Computed values

* cubic HfZrIr$_{4}$ in #216: r²SCAN ν$_{VRH}$ 0.285, longitudinal wave velocity of the polycrystalline aggregate 5.117 km s⁻¹, polycrystalline transverse sound velocity 2.805 km s⁻¹, Θ$_{D}$ (elastic) 364.4 K
* Ba2PtAl2 in R-3m, (11-20) surface, 8.6 Å film: LDA N(E) within ~0.2 eV of E$_{F}$ 0.888 states/eV per atom
* tetragonal CuAuAl$_{2}$Se$_{4}$ in #82: r²SCAN E$_{f}$ -0.7 eV atom⁻¹
* gray tin (Sn): LDA+SOC N(E) within ~0.4 eV of E$_{F}$ 0.098 states/eV per atom
* cubic SrPd$_{4}$In in #216, neutral Sr$_{In}$ center, supercell size: 24 atoms: r²SCAN mean radial shift ⟨Δr⟩ of the defect's first neighbours (negative if inward) 0.050 Å, largest atomic shift in the host crystal 0.051 Å
* half-Heusler ZrIrAs(110) slab, 17.2 Å slab: HSE computed smallest valence-to-conduction band gap at the same k-point 0.445 eV
* HfTiN2 in R-3m, (11-20) surface, 4.6 Å film: HSE (remark: doubtful: it includes the strain energy of another functional's geometry) specific surface energy 3.0 J/m²
* tetragonal Lu$_{2}$Au$_{2}$In in #127: GGA-PBEsol N(E) within ~0.4 eV of E$_{F}$ 0.520 states/eV per atom
* triclinic HfZr$_{3}$Nb in #2: GGA-PBEsol V/N 21 Å3/atom
* tetragonal HfZrMo in #107: GGA-PBEsol lowest ω$_{opt}$(Γ) (< 0 if imaginary) 94.49 cm-1
* tetragonal Hf$_{4}$TiN$_{5}$(100) slab in #87, 10.6 Å slab: MS1 (remark: doubtful: it includes the strain energy of another functional's geometry) specific surface energy 2.0 J/m²
* tetragonal Rb$_{2}$NaLiTe$_{2}$ in #115: r²SCAN a-axis lattice constant 5.096 Å, lattice constant c 8.149 Å
* triclinic TaW(010) slab in #2, 10.5 Å slab: GGA-PBEsol electron work function 4.2 eV
* La2Rh2Pd in P4/mbm: r²SCAN a-axis lattice constant 7.448 Å, lattice constant c 3.919 Å, crystal density 9.012 g/cm³, average nearest-neighbor distance ⟨d$_{NN}$⟩ 2.807 Å, smallest interatomic separation 2.781 Å
* orthorhombic TiCoGe in #62, Al$_{Ge}$ center, on 1 of 8 sublattice sites: PET-MAD-S 1.6 (machine-learned potential) substitution energy 0.7 eV
* hexagonal Cr$_{4}$AuGeC$_{2}$ in #187: MACE-MPA-0 (machine-learned potential) (remark: without LO-TO splitting) ω$_{max}$(Γ) 433 cm-1
* SrPd5Bi2 in Immm, (001) surface, 5.7 Å film: HSE electron work function 4.3 eV
* monoclinic TaNb$_{2}$Mo$_{5}$C$_{8}$ in #6: PET-OMAD-S (machine-learned potential) bulk modulus B$_{0}$ 304 GPa
* tetragonal MgCdTe$_{2}$ in #123: PBEsol+SOC V/N 27 Å3/atom
* SrPd4Si2 in P42/mnm, (001) surface, 7.5 Å film: r2SCAN+SOC electron work function 3.5 eV
* orthorhombic Mo$_{6}$Ag(010) slab in #69, 10.9 Å slab: r2SCAN+SOC electron work function 4.5 eV
* monoclinic Mg$_{3}$ZnTe$_{4}$ in #8: HSEsol electron band mass 0.18 mₑ
* BaCaCdPAs in Cmc21, (100) surface, 8.7 Å film: LDA electron affinity 3.3 eV
* Hf2ZrNbN4 in P-6m2, (11-20) surface, 4.6 Å film: HSE N(E) within ~0.2 eV of E$_{F}$ 0.522 states/eV per atom